Simulation summary

Within PBEsol on HSE06 geometries, the vacancy-carbon pair (Vac_O–C_O) in beta-Ga2O3 in C2/m (charge +1, spin 1/2, on the O site with 3 Ga at a mean 1.91 Å and the O site with 4 Ga at a mean 2.01 Å, about Cs symmetry, nucleus: Ga with 4 O at 1.88 to 2.17 Å and 1 C at 1.91 Å, 1.91 Å from the atom with the most spin, mean of 2 alike) (remark: this charge is never the stable one) is found to have a ⁶⁹Ga quadrupolar coupling constant CQ of -55.2 MHz and a net unpaired spin inside the atomic Voronoi polyhedron of 0.002 electrons.
Within r2SCAN on HSE06 geometries, the fluorine-fluorine pair (F_i–F_O) in InGaZnO4 in P2/m (Ga and Zn ordered in rows, charge +1, spin 1/2, on the O site with 2 Ga and 2 Zn at a mean 1.99 Å, about C1 symmetry, nucleus: Ga with 4 O at 1.81 to 1.86 Å, 1.81 Å from the atom with the most spin) is found to have a ⁶⁹Ga quadrupolar coupling constant CQ of 8.84 MHz and a net unpaired spin inside the atomic Voronoi polyhedron of -0.008 electrons.
Within r2SCAN on HSE06 geometries, As on N's site in wurtzite GaN in P63mc (charge +1, spin 1/2, about C1 symmetry, nucleus: Ga with 3 N at 1.90 to 1.91 Å and 1 As at 2.36 Å, 2.36 Å from the atom with the most spin) is found to have a ⁶⁹Ga quadrupolar coupling constant CQ of 41.8 MHz and a net unpaired spin inside the atomic Voronoi polyhedron of 0.057 electrons.